Cl⁺ fragment ion production via e⁻ + ScCl3(NH3) → ScCl2(NH3) + Cl⁺ + 2e⁻ in the gas phase by B2GP-PLYP-D3(BJ)//ωB97X-D3(BJ) (remark: not checked against measurements) → reaction threshold energy from thermochemistry at 0 K 18.27 eV
amorphous multicomponent oxide with In, Ga and Zn cations in a mole ratio of 1:3:6, O atom (bonded to 1 In, 1 Ga and 2 Zn; 2.69 Å from the defect) at an O vacancy holding two H (charge +2; as one H on metal and a hydroxyl; the missing O was bonded to 1 In, 1 Ga and 2 Zn; nearest metals Ga at 1.9 Å, Zn at 2.0 Å, Zn at 2.2 Å, In at 3.1 Å and Ga at 3.5 Å) by r²SCAN (remark: such values missed their lab check; a learned potential made the glass) → NQCC C_Q for ¹⁷O -3.01 MHz, quadrupolar asymmetry 0.65
aqueous [Ru(OH)4(H2O)2]⁻, octahedral, doublet by B3LYP-D4/C-PCM with no outer waters → highest vibrational wavenumber in the harmonic approximation 3804 cm⁻¹
SiH2(NMe2)2 adsorbed on bare Ru(0001), coverage 0.99 per nm², reacted: split into SiC4H13N2 (on Ru) and H (on Ru), 1 Si-H bond opened by vdW-DF2 (remark: the same calculation in r2SCAN+rVV10 missed its lab check; other products may be lower) → reactive adsorption energy relative to the gas-phase molecule (negative = exothermic) -2.20 eV